According to BEEF-vdW, a neutral Zn vacancy (site 2 of 3) in CaMg2Zn9 [C2/m] (36-atom cell) has an electronic DOS in a window of about ±0.4 eV centered on the Fermi energy of 0.295 states/eV per atom. At the rVV10 level, Br substituting for Te (site 2 of 7) in HfPd3Te7Se [P3m1] (1 in 21) shows an electronic DOS in a window of about ±0.4 eV centered on the Fermi energy of 0.463 states/eV per atom.